Computed values

Within r2SCAN+U, CeSrLiCl6 (P-31c, trigonal) is found to have a magnetic moment per atom of 0.11 μB/atom. Within r²SCAN, Al2VNb (I4/mmm, tetragonal) is found to have a magnetic moment per atom of 0.00 μB/atom. CoGeTeO6 (P-31c, trigonal) was studied in r2SCAN+U, where its magnetic moment per atom equals 0.00 μB/atom. NiFeNb6 (I4/mmm, tetragonal) was studied in r²SCAN, where its magnetic moment per atom equals 0.00 μB/atom. Within r2SCAN+U, CsAlVO(PO4)2·H2O (P21/c, monoclinic) is found to have a magnetic moment per atom of 0.00 μB/atom. Within r2SCAN+U, NpFr3F7 (Cm, monoclinic) is found to have a magnetic moment per atom of 0.27 μB/atom. Within r²SCAN, Ru5RhGa6 (Immm) is found to have a magnetic moment per atom of 0.04 μB/atom. CuZrF6·4H2O (P21/c, monoclinic) was studied in r2SCAN+rVV10, where its magnetic moment per atom equals 0.05 μB/atom.